{"compound": "two-atom system of uncharged Ca and Te in free space", "system": "lowest electronic state found, relative to the separated-atom limit", "method": "scalar-relativistic LDA", "remark": "not checked against measurements", "interaction energy (0.25 Å apart) [eV]": 10646.4, "interaction energy (0.3 Å apart) [eV]": 6951.2, "interaction energy (0.35 Å apart) [eV]": 4685.6, "interaction energy (0.4 Å apart) [eV]": 3289.5, "interaction energy (0.45 Å apart) [eV]": 2391.4, "interaction energy (0.5 Å apart) [eV]": 1791.5}
{"compound": "bare (100) face of Si with tilted dimers in p(2×2) periodicity", "system": "one impact of a neutral 25 eV He atom, incident along the normal, on a line that passes 1.79 Å from Si at the top and 0.84 Å from Si 1.4 Å below the top, slab at 0 K, at the moment of the greatest force on the projectile", "method": "HSE06 on r2SCAN geometries", "remark": "not checked against measurements; one trajectory, not a mean", "potential energy (relative to the slab at rest and the projectile far away) [eV]": 17.11}
{"compound": "the reaction CH3C(O)CH2O* → CH3C(CH2)O* + O* on Cu(111)", "method": "harmonic transition-state theory on r2SCAN+rVV10//rev-vdW-DF2", "remark": "the same calculation in rev-vdW-DF2 missed its lab check on barriers", "log10 of the forward rate constant in s⁻¹ (200 °C)": 1.9, "log10 of the forward rate constant in s⁻¹ (300 °C)": 3.7, "log10 of the forward rate constant in s⁻¹ (400 °C)": 5.0, "log10 of the backward rate constant in s⁻¹ (300 °C, per site at unit coverages)": 3.9}
{"compound": "Si (Fd-3m) with As on 0.781% of the Si sites (3.9×10²⁰ cm⁻³)", "system": "periodic array of neutral dopants, at the undoped r2SCAN lattice, no spin-orbit coupling", "method": "TASK on r2SCAN geometries", "remark": "not checked against measurements", "shift of the valence band edge on doping (aligned at the host's cores) [eV]": -0.027, "spectral weight kept by the valence band edge [%]": 99, "share of the valence band edge on As [%]": 0.7, "shift of the conduction band edge on doping (aligned at the host's cores) [eV]": -0.048, "spectral weight kept by the conduction band edge [%]": 94, "share of the conduction band edge on As [%]": 3.0}
{"compound": "unimolecular decomposition of the free ZrOI2 cation to O + ZrI2⁺", "method": "ωB97M-V//ωB97X-D3(BJ)", "remark": "not checked against measurements", "dissociation energy at 0 K [eV]": 5.42}
{"compound": "wurtzite GaN", "system": "substitutional Co impurity at the Ga site (CoGa), charge -1, spin 3/2, about C3v symmetry, nucleus: N with 4 Ga at 1.93 to 1.96 Å, 4.92 Å from the atom with the most spin, mean of 6 alike", "method": "DFT-HSE06", "isotropic ¹⁴N hyperfine coupling a [MHz]": 0.55, "axial ¹⁴N hyperfine coupling b (A∥ = a + 2b) [MHz]": 0.10, "quadrupole coupling eQVzz/h of ¹⁴N [MHz]": -0.20, "field-gradient asymmetry η": 0.43, "net spin on the atom (in its Voronoi cell) [electrons]": 0.004, "net s spin on the atom (in its PAW sphere) [electrons]": 0.001}
{"compound": "gas-phase dissociation PhEt → Ph + C2H5", "system": "parent molecule: ethylbenzene", "method": "r2SCAN-D4//ωB97X-D3(BJ)", "remark": "not checked against measurements", "bond dissociation energy at 0 K [eV]": 3.92}
{"compound": "a-InZnO (In:Zn = 1:3)", "system": "In atom (neighbours O at 2.06, 2.14, 2.22 and 2.28 Å; H at 1.77 Å; nearest metal Zn at 3.04 Å; 1.77 Å from the defect) at an O vacancy holding two H (charge 0; as two H on metals; the missing O was bonded to 3 In and 1 Zn; nearest metals In at 2.1 Å, Zn at 2.1 Å, In at 2.2 Å, In at 2.6 Å and Zn at 2.9 Å)", "method": "DFT-r2SCAN", "remark": "such values missed their lab check, which had only other elements; a learned potential made the glass", "quadrupole coupling C_Q of ¹¹⁵In [MHz]": -283, "field-gradient asymmetry η": 0.68}